1. orthorhombic AsCoMg(010) surface (Pnma), thickness t = 7.9 Å: r2SCAN-L (remark: doubtful: it includes the strain energy of another functional's geometry) surface energy 1.09 J/m2
2. La3Pd2CuAl3 (P-62m), (10-10) surface, 6.3 Å film: GGA-PBEsol surface energy 1.21 J/m2
3. orthorhombic SSeZr(010) surface (Pnma), thickness t = 7.7 Å: r²SCAN surface energy 0.74 J/m2
4. Sr2ZrO4 (Pbam), (010) surface, 10.2 Å film: HSE surface energy 1.15 J/m2
5. cubic Li2NaSb(110) surface (Fm-3m), thickness t = 21.5 Å: HSE surface energy 0.53 J/m2
6. tetragonal Mo4V3(100) surface (I4/mmm), thickness t = 7.6 Å: HSE (remark: doubtful: it includes the strain energy of another functional's geometry) surface energy 3.45 J/m2
7. orthorhombic ordered Hg0.4Zn0.6S(100) surface (Imm2), thickness t = 5.9 Å: PET-OMat-S+D3(BJ) (machine-learned potential) surface energy 0.54 J/m2
8. hexagonal Al6FeGa2(10-10) surface (P-62m), thickness t = 18.2 Å: WC (remark: doubtful: it includes the strain energy of another functional's geometry) surface energy 0.97 J/m2
9. tetragonal AlCaZn3(100) surface (I4mm), thickness t = 8.3 Å: PET-MAD-S 1.6 (machine-learned potential) surface energy 1.05 J/m2
10. monoclinic GeO8Sc4(100) surface (C2/m), thickness t = 15.1 Å: r2SCAN+D3(BJ)-ATM surface energy 1.45 J/m2
11. hexagonal lanthanum indate (LaInO3) (P6_3/mmc), (11-20) facet, thickness t = 7.6 Å: GGA-PBEsol surface energy 0.93 J/m2
12. rhombohedral Au4InMgSc2(11-20) surface (R-3m), thickness t = 4.7 Å: r2SCAN+SOC (remark: doubtful: it includes the strain energy of another functional's geometry) surface energy 1.07 J/m2